La-Lu-Co-Sn compound La3LuCo4Sn2 (Amm2), under an applied pressure of 3 GPa | BEEF-vdW | theoretical band gap 0.00 eV
ZrMo2SiC4 (P3m1), +1% (11-20) biaxial strain | DFT-PBEsol | density of states within about 0.2 eV of the Fermi level 0.336 states/eV per atom | energy relative to the unstrained cell 1.972 meV/atom | mean in-plane stress, positive in tension 2.688 GPa
Hf-Pd-Bi compound HfPdBi (P-62m) | PET-OMat-S (machine-learned potential) | energy of formation -0.19 eV per atom
MgScNO (Pbcm) | DFT-r2SCAN | energy of formation -2.49 eV per atom
Sc-Ni-Al compound ScNi2Al5 (Immm) | PBEsol+DMFT | largest lasting moment of a d shell in the paramagnet 0.026 μB | largest instantaneous moment of a d shell 0.929 μB | mass enhancement of the quasiparticles 1.046
Mg4S2SeTe (P3m1), -2% (0001) biaxial strain | DFT-PBEsol | strain normal to the (0001) plane 2.087 %
Ti2Sn2S7Se (P3m1), using the Hf2Sn2S7Se cell parameters | HSE06+D3 | theoretical band gap 1.06 eV
SnSeTe (I212121) | GW (G0W0 from PBEsol) | theoretical smallest direct gap 2.050 eV
cubic KNbO3, under an applied pressure of 16 GPa | LAK (remark: doubtful) | hole mass (harmonic mean over directions) 1.493 m_e
Ni-Co-Ga compound Ni3Co3Ga2 (Pmmm), (001) in-plane biaxial strain of +3.6%, no out-of-plane cell relaxation | DFT-HSE06 (remark: doubtful: it relaxed to a cell whose proportions differ from the given one's by over 8%) | theoretical band gap 0.00 eV
LaCsSeTe (R3m) | BLYP | elastic constant C13 13.64 GPa | elastic constant C33 41.06 GPa | elastic constant C44 12.81 GPa | Poisson's ratio (Hill average) 0.257 | longitudinal speed of sound in a polycrystal 3.023 km/s | transverse speed of sound in a polycrystal 1.729 km/s
In3AlSb4 (P2/m) | DFT-HSE06 | density of states within about 0.2 eV of the Fermi level 0.496 states/eV per atom
C20H13Br2Sb (P-1) | rVV10 (remark: doubtful: it relaxed to a cell whose proportions differ from the given one's by over 8%) | hole mass (harmonic mean over directions) 5.560 m_e | shear modulus (Hill average) 4.39 GPa | Young's modulus (Hill average) 11.78 GPa | Poisson's ratio (Hill average) 0.341
Al3Sb2As (Cmcm) | DFT-r2SCAN | lattice constant a 12.09 Å | lattice constant b 6.925 Å | lattice constant c 6.206 Å | density 5.106 g/cm³ | mean distance to the nearest neighbour 2.701 Å | shortest distance from As to its first shell of neighbours 2.605 Å
titanium molybdenum aluminum carbide (TiMoAlC) (P-3m1) | DFT-PBEsol | energy of formation -0.51 eV per atom
W5Te8 (C2/m) | DFT-PBEsol | volume 23.2 Å³ per atom